Simulation summary

The reaction Si-CH3 + NH3 → Si-NH2 + CH4 of one molecule with one Si-CH3 bond in hydrogenated amorphous silicon carbonitride (SiCN:H) with 39% H (modelled as Si36N22C28H54) (at one 1.87 Å bond picked as typical, with the attacked Si bonded to 2 N and 2 C, and the leaving C to 3 H and 1 Si at angles of 107°, 111° and 115° to the bond) was studied in PBE0-D3(BJ) on r²SCAN+rVV10 geometries (remark: not checked against measurements; the glass is a bond-switching model; other bonds change too), where its relative energy ΔE of the reactant complex (free gas + empty glass = 0) equals 0.75 eV.

The reaction Si-O + CH3OH → Si-OCH3 + H-O of one molecule with one Si-O bond in a-SiO₂ (for cleavage of one 1.63 Å bond selected for a low transition-state energy, where the attacked Si has 4 O neighbors and the departing O has 2 Si neighbors, with an Si–O–Si angle of 125°) was studied in PBE0-D3(BJ) on r²SCAN+rVV10 geometries (remark: not checked against measurements; a learned potential made the glass), where its relative energy ΔE of the reactant complex (free gas + empty glass = 0) equals -0.18 eV.

The reaction Si-CH3 + HCl → Si-Cl + CH4 of one molecule with one Si-CH3 bond in porous OSG (SiCOH) with CH3/Si = 2/3 (Si₂₇C₁₈O₄₅H₅₄ cell) (at one 1.84 Å bond picked for a low transition state, with the attacked Si bonded to O at 1.61, O at 1.63, O at 1.63 and C at 1.84 Å, and the leaving C to 3 H and 1 Si at angles of 111°, 111° and 112° to the bond) was studied in rev-vdW-DF2 on r²SCAN+rVV10 geometries (remark: not checked against measurements; the glass is a bond-switching model), where its relative energy ΔE of the reactant complex (free gas + empty glass = 0) equals -0.43 eV.

The reaction Si-C + H2O → Si-OH + H-C of one molecule with one Si-C bond in hydrogenated amorphous silicon carbide (a-SiC:H, 42 at.% H, Si₄₀C₄₄H₆₀ cell) (attack at Si bearing 1 H and 3 C, at one 1.92 Å bond selected for a low-energy TS, leaving C attached to 4 Si with its other bonds at 82°, 110° and 130° to this one) was studied in PBE0-D3(BJ) on r²SCAN+rVV10 geometries (remark: not checked against measurements; the glass is a bond-switching model), where its relative energy ΔE of the reactant complex (free gas + empty glass = 0) equals 0.03 eV.

Within PBE0-D3(BJ) on r²SCAN+rVV10 geometries, the reaction B-O + H2O → B-OH + H-O of one molecule with one B-O bond in amorphous Si₂₈B₆P₄O₇₅ (BPSG, 3 B : 2 P : 14 Si) (at one 1.36 Å bond between the attacked B (bonded to 3 O) and the leaving O (bonded to 1 B and 1 Si, bond angle 160°), selected for its low transition state) (remark: not checked against measurements; the glass is a bond-switching model) is found to have a relative energy ΔE of the reactant complex (free gas + empty glass = 0) of -0.52 eV.